Calculated properties

When the band of the C-C stretch of CH bonded to two C and Ru (the higher in wavenumber of 2 such; 2 modes per cell) at the reacting site after the step RuCp2 → Ru(C5H5)* + C5H5* on clean Cu(111) surface (0.9 nm² cell) is calculated with DFT-PBEsol (remark: not checked against measurements; the product may have lower forms), the infrared intensity (per cell, field normal to the surface) is 0.0 km/mol. We ran r2SCAN+rVV10//rev-vdW-DF2 on the reaction 1/2 [ScBr3]2(g) + 5/4 Si2H6(g) → ScSi(s) + 3/2 SiBr2(g) + 15/4 H2(g) (remark: this method missed its lab check, putting depositions too far uphill) and found that its electronic reaction energy is 3.63 eV, its reaction free energy with each gas at 1 bar (200 °C) is 1.50 eV, its reaction free energy with each gas at 1 bar (300 °C) is 1.11 eV and its reaction free energy with each gas at 1 bar (400 °C) is 0.71 eV. We ran BEEF-vdW on rescaled rev-vdW-DF2 geometries on oxygen in-diffusion at the N-terminated ε-TaN(10-11) surface (1.2 O atoms/nm², from its most stable site on the surface to that up to 2.15 Å deep) (remark: not checked against measurements) and found that its overall barrier (without zero-point energy) is 2.70 eV. When antipolar orthorhombic (Pbca) ZrO2 with Ce on 12.5% of the cation sites (clamped to the polar phase's (001) plane at 0% biaxial strain, in its own lowest orientation, one quasi-random Zr28Ce4O64 cell) is calculated with DFT (LDA) (remark: not checked against measurements), the energy relative to the polar Pca21 film is -3.0 meV per formula unit. We ran r2SCAN+rVV10 on a Si dangling bond (backed by one Ge, one O and one Si) near the interface of HfO2/SiO2 on Si0.5Ge0.5(001) strained to Si (0.7 Å into the Si0.5Ge0.5 from interface 1, the upper (001) face of Si0.5Ge0.5 against SiO2, total charge 0, reaction: Si• + NH3 → Si-NH2 + H) (remark: one path at one site in one model; the released atom ends up bonded, not free; not checked against measurements) and found that its energy of the initial state relative to the neutral dangling bond alone and NH3 in the gas is -2.14 eV, its energy of the transition state relative to the neutral dangling bond alone and NH3 in the gas is 0.66 eV and its energy of the final state relative to the neutral dangling bond alone and NH3 in the gas is -0.90 eV. We ran DFT-r2SCAN on Si_As at the Al core of the 30° Shockley partial dislocation in AlAs in No. 216 (Burgers vector 1/6⟨112⟩, line along ⟨110⟩, glide plane (111), core structure: glide set, with its core atoms paired along the line, one defect per 16.1 Å of line) (remark: this method missed its lab check in Si; includes the potential of a charged line, which depends on the cell) and found that its binding energy to the dislocation (positive if they attract, Fermi level at mid-gap, charge +1 at the core and -1 in the bulk) is 0.31 eV and its binding energy to the dislocation (positive if they attract, charge -1) is 0.05 eV. When a Si vacancy near the interface of SiO2 on Si0.75Ge0.25(001) strained to Si (0.9 Å into the Si0.75Ge0.25 from interface 1, at a site bonded to 2 O + 2 Si) is calculated with DFT-HSE06 (remark: one site in one model; the defect moves or rebonds away from this site; includes a wider rearrangement of the stack; not converged with the cell's size; this method missed its lab check), the transition level above valence band of Si0.75Ge0.25 (0/-1) is 0.65 eV, the transition level below conduction band of Si0.75Ge0.25 (0/-1) is 0.27 eV, the transition level above valence band of amorphous SiO2 (0/-1) is 4.39 eV and the transition level below conduction band of amorphous SiO2 (0/-1) is 3.08 eV. When Ni on Ga's site in beta-Ga2O3 in C2/m (octahedral Ga site, charge +1, no free-carrier scattering, 1e20 defects/cm³, averaged over directions) is calculated with HSE06 (partly with r2SCAN force constants) + T-matrix and Boltzmann transport (remark: the same calculation in r2SCAN missed its lab check on dopants that give free carriers; the defect's scattering is probably a little low; the change in the bonds probably reaches beyond the atoms calculated), the lattice thermal conductivity at 300 K (with only the defect's force-constant change) is 15.4 W/(m K). We ran rev-vdW-DF2 on the band of the Si-N stretch of NH bonded to Ga and Si (mixed with the skeletal bend at Si bonded to three C and N; one mode per cell) at the reacting site after the step N-H* + SiMe3(NMe2) → N-SiMe3* + HNMe2 on NH<sub>2</sub>/H-terminated GaN(10-10) (one NH<sub>2</sub> on each surface Ga, one H on each surface N) (1.0 nm² cell) (remark: not checked against measurements; the product may have lower forms) and found that its infrared intensity (per cell, field normal to the surface) is 100 km/mol. We ran r2SCAN+rVV10//rev-vdW-DF2 on ZrI4 adsorbed on Al-terminated D023-ZrAl3(110) (remark: the same calculation in rev-vdW-DF2 missed its lab check on binding energies) and found that its harmonic free energy of adsorption at 10 Pa (200 °C) is -1.46 eV, its harmonic free energy of adsorption at 10 Pa (300 °C) is -1.18 eV and its harmonic free energy of adsorption at 10 Pa (400 °C) is -0.90 eV. We ran DFT-r2SCAN on an O atom (bonded to 3 In and 1 Zn; to 2 In and 2 Zn without the defect; 3.05 Å from the defect) at an O vacancy holding one H (charge -1; as H on metal; the missing O was bonded to 4 Zn; nearest metals Zn at 1.6 Å, Zn at 1.6 Å, Zn at 1.8 Å, Zn at 2.1 Å and Zn at 3.3 Å) in amorphous In-Zn mixed oxide with a molar In-to-Zn ratio of 1:2 (remark: not checked against measurements; a learned potential made the glass; it may ionize in a larger cell; metals trap two of the electrons, and in HSE06 such forms are almost never as stable as charge +1; without the cell's charged background, about 0.2 eV higher per unit of positive charge; with the core hole its sign may differ) and found that its initial-state O 1s binding-energy shift (relative to its element's mean in the defect-free film) is -0.16 eV and its initial-state O 1s binding-energy shift (relative to the same atom without the defect) is -0.20 eV. When Fe<sub>Ta</sub> in Ta in No. 229 is calculated with optB86b-vdW on r2SCAN geometries, the magnetic moment of Fe is 0 μB.